crystal	symmetry	case	theory	remark	smallest-magnitude principal value of the ²⁷Al hyperfine tensor [MHz]	intermediate-magnitude principal value of the ²⁷Al hyperfine tensor [MHz]	²⁷Al principal hyperfine constant Aii (largest in magnitude) [MHz]
α-Al2O3	R-3c	C on O's site next to C on O's site, charge +1, spin 1/2, about C1 symmetry, nucleus: Al with 5 O at 1.86 to 1.97 Å and 1 C at 2.04 Å, 2.78 Å from the atom with the most spin	HSE06	the isotropic part lacks core polarization	103	103	126